SnAlPd (space group F4̄3m), (100)-oriented surface by r2SCAN => surface formation energy 1.12 J/m²